Simulation summary

With DFT-LDA, we obtain for Si₃C₂Ge (space group Cm) ((001) in-plane biaxial strain of +1.5%) a density of states within about 0.4 eV of the Fermi energy of 0.117 states/eV per atom.
With DFT (PBEsol), we obtain for MgTi₂O₄ (space group Fd3̄m) (P = 5 GPa) a density of states within about 0.4 eV of the Fermi energy of 0.548 states/eV per atom.
Calculations on Ba₂Au₃Sb₃O₈ (space group R32) (P = 2.5 GPa) with PW91 yield a density of states within about 0.4 eV of the Fermi energy of 0.364 states/eV per atom.
Calculations on Ta4Co7Cu (space group C2/m) (-0.5% biaxial strain in the (100) plane) with DFT (PBE) yield a density of states within about 0.4 eV of the Fermi energy of 1.345 states/eV per atom.
With DFT (PBEsol), we obtain for β-BiPd a density of states within about 0.4 eV of the Fermi energy of 0.461 states/eV per atom.
Calculations on Li₆CoMnN₄ (space group I222) ((001) in-plane biaxial strain of -1.5%) with AM05 (remark: doubtful) yield a density of states within about 0.4 eV of the Fermi energy of 0.386 states/eV per atom.
Calculations on Nb₄CN₃ (space group P3̄m1) with DFT-LDA yield a density of states within about 0.4 eV of the Fermi energy of 0.382 states/eV per atom and a ΔE vs. P6̄m2 order of -56.43 meV per atom.
Calculations on YNi₄B (space group P6/mmm) with TPSS yield a density of states within about 0.4 eV of the Fermi energy of 0.567 states/eV per atom.
With RPBE, we obtain for cementite (Fe3C) (space group Pnma) (-2% uniaxial strain along [001]) a density of states within about 0.4 eV of the Fermi energy of 0.820 states/eV per atom, a spin polarization near EF of -23.59 % and a maximum atom-resolved spin moment of 2.032 Bohr magnetons.
With WC, we obtain for IrCo₃Si₈ (space group Cmmm) a density of states within about 0.4 eV of the Fermi energy of 0.319 states/eV per atom.
With DFT (PBEsol), we obtain for Ti₂TaNbAl₁₂ (space group Pmmm) (+2% strain applied along the [100] axis) a density of states within about 0.4 eV of the Fermi energy of 0.318 states/eV per atom, a strain energy Es of 3.611 meV per atom and a uniaxial stress (tension positive) of 3.694 GPa.
With DFT-LDA, we obtain for Cu₂NiTi₃S₈ (space group R3̄m) ((0001) in-plane biaxial strain of +1.6%) a density of states within about 0.4 eV of the Fermi energy of 0.488 states/eV per atom and a maximum atom-resolved spin moment of 0.000 Bohr magnetons.
With optB88-vdW, we obtain for GeSi₉C₄ (space group Cm) ((100) in-plane biaxial strain of +1%) a density of states within about 0.4 eV of the Fermi energy of 0.072 states/eV per atom.
With DFT (PBEsol), we obtain for Cu₃TaAs₂I₂ (space group Imm2) a density of states within about 0.4 eV of the Fermi energy of 0.464 states/eV per atom and a ΔE vs. Cmm2 order of 184.6 meV per atom.
With vdW-DF, we obtain for MnFePd (space group Cm) a density of states within about 0.4 eV of the Fermi energy of 1.212 states/eV per atom and a maximum atom-resolved spin moment of 2.875 Bohr magnetons.
Calculations on Nb₂TiVS₈ (space group Cm) (+3% (001) biaxial strain, out-of-plane dimension fixed) with DFT (PBEsol) yield a density of states within about 0.4 eV of the Fermi energy of 0.483 states/eV per atom, a spin polarization near EF of 28.09 %, a maximum atom-resolved spin moment of 1.094 Bohr magnetons, a strain energy Es of 19.85 meV per atom and a mean biaxial stress (tension positive) of 4.682 GPa.
With r2SCAN+rVV10, we obtain for WMo₂ReS₈ (space group Imm2) a density of states within about 0.4 eV of the Fermi energy of 0.224 states/eV per atom.
With DFT (PBEsol), we obtain for CoPd₃Cu₂Sn₆ (space group P3̄m1) (-3% strain applied along the [0001] axis) (remark: doubtful: the average over energy may be far from the value at the Fermi level itself, and can even change the other way) a density of states within about 0.4 eV of the Fermi energy of 0.496 states/eV per atom.
Calculations on Nb₂S₃Se (space group P3m1) (P3m1 chemical order, 20% hetero-pairs) with DFT-LDA (remark: doubtful) yield a density of states within about 0.4 eV of the Fermi energy of 0.686 states/eV per atom.
Calculations on Cu₃Mn (space group Pmmm) ((001) in-plane biaxial strain of +1.5%) with DFT (PBEsol) yield a density of states within about 0.4 eV of the Fermi energy of 0.605 states/eV per atom, a maximum atom-resolved spin moment of 3.370 Bohr magnetons, a strain energy Es of 3.845 meV per atom and a mean biaxial stress (tension positive) of 3.797 GPa.
Calculations on NbTi2ReS8 (space group P3m1) with PBE+D3(BJ) yield a density of states within about 0.4 eV of the Fermi energy of 0.520 states/eV per atom.
With RPBE, we obtain for Ta₆NbC₇ (space group R3̄m) (P = 6 GPa) a density of states within about 0.4 eV of the Fermi energy of 0.303 states/eV per atom.
With revTPSS, we obtain for Nb₂TiN₃ (space group P2/m) a density of states within about 0.4 eV of the Fermi energy of 0.466 states/eV per atom.
With DFT (PBE), we obtain for Sr2Cu3InO7 (space group Pmmm) (at 2 GPa) a density of states within about 0.4 eV of the Fermi energy of 0.259 states/eV per atom.
Calculations on Sr₃CoFe₂O₆ (space group P4/mmm) with DFT (PBE) (remark: doubtful) yield a density of states within about 0.4 eV of the Fermi energy of 0.564 states/eV per atom.
Calculations on CrTiCN (space group Pmmm) with r2SCAN+rVV10 yield a density of states within about 0.4 eV of the Fermi energy of 0.069 states/eV per atom and a maximum atom-resolved spin moment of 2.575 Bohr magnetons.
Calculations on Fe (space group I4/mmm) ((001) in-plane biaxial strain of +1%) with DFT (PBE) yield a density of states within about 0.4 eV of the Fermi energy of 1.350 states/eV per atom, a maximum atom-resolved spin moment of 1.585 Bohr magnetons, a strain energy Es of 3.035 meV per atom and a mean biaxial stress (tension positive) of 4.591 GPa. Experimentally, unstrained Fe (γ (fcc), Fm-3m) has an ordered moment of 0.7 μB (for Fe, approximate, metastable γ-Fe at low temperature).
With DFT (PBEsol), we obtain for Mo₆PtAl (space group P4̄m2) (-1.5% strain applied along the [100] axis) a density of states within about 0.4 eV of the Fermi energy of 0.731 states/eV per atom, a strain energy Es of 4.776 meV per atom and a uniaxial stress (tension positive) of -6.680 GPa.
Calculations on Fe₇Pt₄Ni₃ (space group Pm) with DFT (PBE) yield a density of states within about 0.4 eV of the Fermi energy of 0.693 states/eV per atom, a spin polarization near EF of -41.14 % and a maximum atom-resolved spin moment of 2.806 Bohr magnetons.
With r2SCAN meta-GGA, we obtain for NaMnVF₆ (space group P4₂nm) ((001) in-plane biaxial strain of +1%) (remark: doubtful: the run may have ended in a false, metastable or unconverged electronic or spin state) a density of states within about 0.4 eV of the Fermi energy of 0.361 states/eV per atom and a spin polarization near EF of 100 %.
Calculations on Ta5P6 (space group P63/mcm) with DFT (PBE) yield a density of states within about 0.4 eV of the Fermi energy of 0.419 states/eV per atom.
With r2SCAN+rVV10, we obtain for Sn₃PtTe₈ (space group C2/m) a density of states within about 0.4 eV of the Fermi energy of 0.451 states/eV per atom.